CuGa3P2Te2 (space group P-4m2); MACE-MPA-0 (machine-learned potential); lowest ω_opt(Γ) (< 0 if imaginary): 49.24 cm-1
Mg2AgZn3 (space group R-3m); PET-OMat-S (machine-learned potential); lowest ω_opt(Γ) (< 0 if imaginary): 55.31 cm-1
trigonal W3TaC2N2 (space group P3m1); PET-OMAD-S (machine-learned potential); heat of formation: -0.3 eV/atom
tetragonal PtBaRb2O4 (space group I-4m2); DFT (PBEsol); average DOS within approximately ±0.2 eV of the Fermi level: 1.353 states/eV per atom; arithmetic mean of the Voigt and Reuss shear moduli: 21.78 GPa; Hill-averaged Young's modulus: 58.08 GPa; C11: 116.2 GPa; C12: 82.32 GPa; C13: 23.39 GPa